First-principles data

cubic PdAl (P2_13, No. 198), O at a vacancy of Pd near Pd on Al's site
functional: r2SCAN
remark: another form has nearly the same energy
relaxation volume in a 216-site supercell: 2.0 Å3
minimum interatomic distance between the defect atom and Al: 1.84 angstrom
net atomic charge of the O defect atom from Bader analysis: -1.76 e

hydrogen at a Σ = 7 (111) twist boundary in an fcc copper bicrystal, most stable interstitial site, solute coverage of 1 atom per 1.16 nm²
functional: r2SCAN
remark: this method missed its lab check
segregation energy relative to an interstitial site in bulk Cu (negative = favorable segregation): -0.16 eV